Calculated properties

[DFT (r2SCAN)] Cr₃Al₂CoS₈ (R3m, No. 160): zz component of the Co electric-field-gradient tensor in its principal axis system = -1.59 ×10²¹ V/m², EFG asymmetry (Co) = 0.00, magnitude of the Co quadrupole coupling constant = 16.2 MHz, highest-frequency Co NQR line = 3.46 MHz, zz component of the Cr electric-field-gradient tensor in its principal axis system = -0.57 ×10²¹ V/m², EFG asymmetry (Cr) = 0.66
[DFT (r2SCAN)] Pd₂Ni₂TiZrHfAs₄ (Pm, No. 6): zz component of the Hf electric-field-gradient tensor in its principal axis system = -13.4 ×10²¹ V/m², EFG asymmetry (Hf) = 0.78, magnitude of the Hf quadrupole coupling constant = 1091 MHz, highest-frequency Hf NQR line = 219 MHz, zz component of the Zr electric-field-gradient tensor in its principal axis system = -3.22 ×10²¹ V/m², EFG asymmetry (Zr) = 0.14
[DFT (r2SCAN)] Ga₂Pd₅Sc (I4/mmm, No. 139): zz component of the Sc electric-field-gradient tensor in its principal axis system = -0.56 ×10²¹ V/m², EFG asymmetry (Sc) = 0.00, magnitude of the Sc quadrupole coupling constant = 2.98 MHz, highest-frequency Sc NQR line = 0.639 MHz, zz component of the Ga electric-field-gradient tensor in its principal axis system = -3.95 ×10²¹ V/m², EFG asymmetry (Ga) = 0.00
[r2SCAN+rVV10] PtCs₂Cl₄ (P4/mmm, No. 123): zz component of the Cs electric-field-gradient tensor in its principal axis system = 5.19 ×10²¹ V/m², EFG asymmetry (Cs) = 0.99, magnitude of the Cs quadrupole coupling constant = 0.430 MHz, highest-frequency Cs NQR line = 0.082 MHz, zz component of the Cl electric-field-gradient tensor in its principal axis system = 19.7 ×10²¹ V/m², EFG asymmetry (Cl) = 0.17
[DFT (r2SCAN)] CuPdSe2 (Pmna): zz component of the Cu electric-field-gradient tensor in its principal axis system = 2.09 ×10²¹ V/m², EFG asymmetry (Cu) = 0.29, magnitude of the Cu quadrupole coupling constant = 11.1 MHz, highest-frequency Cu NQR line = 5.64 MHz, zz component of the Se electric-field-gradient tensor in its principal axis system = 11.5 ×10²¹ V/m², EFG asymmetry (Se) = 0.19
[DFT (r2SCAN)] LiYbC₂N₄ (Pbcn, No. 60): zz component of the Li electric-field-gradient tensor in its principal axis system = 0.035 ×10²¹ V/m², EFG asymmetry (Li) = 0.82, magnitude of the Li quadrupole coupling constant = 0.034 MHz, highest-frequency Li NQR line = 0.019 MHz, zz component of the C electric-field-gradient tensor in its principal axis system = -4.20 ×10²¹ V/m², EFG asymmetry (C) = 0.02
[DFT (r2SCAN)] Sc2ZrO (Cmmm): zz component of the Sc electric-field-gradient tensor in its principal axis system = 2.97 ×10²¹ V/m², EFG asymmetry (Sc) = 0.91, magnitude of the Sc quadrupole coupling constant = 15.8 MHz, highest-frequency Sc NQR line = 3.08 MHz, zz component of the O electric-field-gradient tensor in its principal axis system = 4.08 ×10²¹ V/m², EFG asymmetry (O) = 0.56
[DFT (r2SCAN)] ordered CoAs₀.₂₅P₀.₇₅ (Pm, No. 6): zz component of the As electric-field-gradient tensor in its principal axis system = 10.3 ×10²¹ V/m², EFG asymmetry (As) = 0.89, magnitude of the As quadrupole coupling constant = 77.1 MHz, highest-frequency As NQR line = 43.3 MHz
[DFT (r2SCAN)] Ti6TaAl5 (Cmmm): zz component of the Ta electric-field-gradient tensor in its principal axis system = -1.54 ×10²¹ V/m², EFG asymmetry (Ta) = 0.91, magnitude of the Ta quadrupole coupling constant = 118 MHz, highest-frequency Ta NQR line = 23.0 MHz
[DFT (r2SCAN)] GaZnLa₄N (Cmcm, No. 63): zz component of the Zn electric-field-gradient tensor in its principal axis system = 6.84 ×10²¹ V/m², EFG asymmetry (Zn) = 0.02, magnitude of the Zn quadrupole coupling constant = 20.2 MHz, highest-frequency Zn NQR line = 6.05 MHz, zz component of the Ga electric-field-gradient tensor in its principal axis system = 4.02 ×10²¹ V/m², EFG asymmetry (Ga) = 0.04
[DFT (r2SCAN)] AgMg₂Sc₂ (I4/mmm, No. 139): zz component of the Sc electric-field-gradient tensor in its principal axis system = 0.06 ×10²¹ V/m², EFG asymmetry (Sc) = 0.00, magnitude of the Sc quadrupole coupling constant = 0.343 MHz, highest-frequency Sc NQR line = 0.074 MHz, zz component of the Mg electric-field-gradient tensor in its principal axis system = -0.11 ×10²¹ V/m², EFG asymmetry (Mg) = 0.00
[DFT (r2SCAN)] Zn₄RuTi (F-43m, No. 216): zz component of the Ti electric-field-gradient tensor in its principal axis system = 0.00 ×10²¹ V/m², zz component of the Ru electric-field-gradient tensor in its principal axis system = 0.00 ×10²¹ V/m², zz component of the Zn electric-field-gradient tensor in its principal axis system = -1.60 ×10²¹ V/m², EFG asymmetry (Zn) = 0.00, magnitude of the Zn quadrupole coupling constant = 4.71 MHz, highest-frequency Zn NQR line = 1.41 MHz
[r2SCAN+U] In2NpO6 (P42/mnm): zz component of the In electric-field-gradient tensor in its principal axis system = 4.66 ×10²¹ V/m², EFG asymmetry (In) = 0.04, magnitude of the In quadrupole coupling constant = 86.9 MHz, highest-frequency In NQR line = 14.5 MHz
[DFT (r2SCAN)] ZrPbGeO₅ (C2/c, No. 15): zz component of the Pb electric-field-gradient tensor in its principal axis system = -30.5 ×10²¹ V/m², EFG asymmetry (Pb) = 0.93, zz component of the Zr electric-field-gradient tensor in its principal axis system = -13.1 ×10²¹ V/m², EFG asymmetry (Zr) = 0.60, magnitude of the Zr quadrupole coupling constant = 55.8 MHz, highest-frequency Zr NQR line = 15.8 MHz
[DFT (r2SCAN)] LiAlSiO4·H2O (Pna21): zz component of the Li electric-field-gradient tensor in its principal axis system = 0.039 ×10²¹ V/m², EFG asymmetry (Li) = 0.26, magnitude of the Li quadrupole coupling constant = 0.038 MHz, highest-frequency Li NQR line = 0.019 MHz, zz component of the Al electric-field-gradient tensor in its principal axis system = -0.72 ×10²¹ V/m², EFG asymmetry (Al) = 0.38
[DFT (r2SCAN)] AgSrP₂O₇ (P2₁/c, No. 14): zz component of the Ag electric-field-gradient tensor in its principal axis system = -8.50 ×10²¹ V/m², EFG asymmetry (Ag) = 0.14, zz component of the Sr electric-field-gradient tensor in its principal axis system = 1.87 ×10²¹ V/m², EFG asymmetry (Sr) = 0.58, magnitude of the Sr quadrupole coupling constant = 13.8 MHz, highest-frequency Sr NQR line = 2.23 MHz